Computed values

amorphous InGaZnO4 (cooled at 3 K/ps), In atom (bonded to 5 O; 3.95 Å from the defect) at an O vacancy (charge +2; the missing O was bonded to 2 In, 1 Ga and 1 Zn; nearest metals Zn at 2.3 Å, Ga at 2.3 Å, In at 2.4 Å, In at 2.4 Å and Zn at 3.7 Å) by HSE06 on r2SCAN geometries (remark: such values missed their lab check, which had only other elements; a learned potential made the glass; the sign means little, as η is near 1) → ¹¹⁵In NMR quadrupolar coupling parameter C_Q 223 MHz